Computed values

Formula	Case	Functional	Remark	Result
freestanding (011)-oriented HfO2 thin film 8 cation layers thick, cut from the ferroelectric orthorhombic Pca2_1 phase	polar axis c, with 1 × (O²⁻ added on the positive face and O²⁻ taken off on the negative face) per 37 Å² cell	r2SCAN+rVV10	not checked against measurements; it may have no barrier to the lower form; only metastable	polar displacement in the film's middle as a share of the bulk's (along the bulk's direction) 175 %; polar displacement of the cations relative to the anions in the film's middle (in-plane magnitude) 0.322 Å; polar displacement of the cations relative to the anions in the film's middle (toward the positive face) 0.389 Å
amorphous In2O3	reaction In-O + H2O → In-OH + H-O of one molecule with one In-O bond, at one 2.07 Å bond picked for a low transition state and for a low product, with the attacked In bonded to 5 O, and the leaving O to 3 In at angles of 90° and 143° to the bond	transition-state theory on r2SCAN+rVV10	not checked against measurements; a learned potential made the glass; other bonds change too; includes the molecule's move from another atom, where it may react more easily; rough, as the saddle's unstable mode wasn't resolved; the attacked bond doesn't fully break; a higher saddle may lie on the way; no tunnelling or back reaction	log10 of the prefactor in s⁻¹ (including the zero-point term, 25 °C) 13.0; log10 of the prefactor in s⁻¹ (including the zero-point term, 400 °C) 12.9; log10 of the prefactor in s⁻¹ (including the zero-point term, 900 °C) 12.9
β-Si3N4(0001) with surface densities of 6.0 nm⁻² for NH2 and 6.0 nm⁻² for NH	cell's unreacted N-H bonds (19, held in place) around the step N-H* + Si(nPr)Cl3 → N-Si(nPr)Cl2* + HCl, 1.5 nm² cell	PBEsol Born charges	not checked against measurements; rough, from few k-points	summed infrared intensity of their stretches (before the step, field normal to the surface) 199 km/mol
W/o-Hf0.5Zr0.5O2/W stack in short circuit ((001)-oriented Pca2_1 film, (110)-oriented metal)	8 cation planes thick, ordered alloy, bcc W strained to fit the film, abrupt single-domain model, polarization counted from cubic fluorite, with 1/6 O removed for each outermost cation at its top interface, polarized away from the top interface, at the interface that the polarization points away from	r2SCAN+rVV10	not checked against measurements	areal density of contacts from the film's O to the electrode's W 16.4 per nm²; shortest length of contacts from the film's O to the electrode's W 2.08 Å; mean length of contacts from the film's O to the electrode's W 2.18 Å; areal density of contacts from the film's Hf to the electrode's W 15.1 per nm²; shortest length of contacts from the film's Hf to the electrode's W 2.95 Å; mean length of contacts from the film's Hf to the electrode's W 3.50 Å
oxygen vacancy occupied by one hydrogen atom in low-density amorphous InGaZnO4 (ρ = 4.75 g/cm³)	mean over sites	HSE06	a learned potential made the glass; not checked against measurements; leaves out levels buried in the valence band, so may be too shallow; some of its traps are shallow in r2SCAN, and may ionise in a larger cell	filled Kohn-Sham defect level relative to the conduction band minimum (charge -1) -0.75 eV
a-In–Ga–Zn–O with cation ratio In:Ga:Zn = 3:2:1	O atom (bonded to 1 In and 2 Ga; 3.30 Å from the defect) at an O vacancy (charge 0; the missing O was bonded to 2 In, 1 Ga and 1 Zn; nearest metals Zn at 1.7 Å, Ga at 1.7 Å, In at 2.6 Å, In at 3.0 Å and In at 3.7 Å)	LAK on r2SCAN geometries	such values missed their lab check; a learned potential made the glass	quadrupole coupling C_Q of ¹⁷O -4.02 MHz
the reaction SiH3CH2CHCH2* → CH2CHCH2* + SiH3* on Si-terminated IrSi(011) (axes b < a < c)	-	r2SCAN+rVV10//rev-vdW-DF2	the same calculation in rev-vdW-DF2 missed its lab check; a pose with a barely broken bond is lower; it probably has a faster way to split	activation barrier from the adsorbed reactant 1.29 eV
gas-phase reaction PtF3 → PtF2 + F	-	a collision-limit estimate on r2SCAN-D4//PBE0-D3(BJ) with Lindemann falloff	not checked against measurements; spin-orbit coupling is treated only roughly	log10 of an upper bound on the rate constant in s⁻¹ (300 °C, in 100 Pa of N2) -9.0